{"compound": "bare Mo(110) surface", "system": "tricarbonyl(cycloheptatriene)molybdenum adsorbed on a full inhibitor layer of (dimethylamino)trimethylsilane (bound by SiMe3(NMe2) → SiC5H14N* + ½ H2; 2.0 per nm²), less one molecule per cell,, 1.54 nm² cell", "method": "r²SCAN+rVV10", "remark": "the adsorbed molecule has taken so much charge that it has all but reacted", "shortest distance from the molecule's C to the surface's Mo [Å]": 2.01, "height of the precursor's Mo above the undisturbed layer's top heavy atom [Å]": -2.5, "net Bader charge of the adsorbed molecule [e]": -3.45}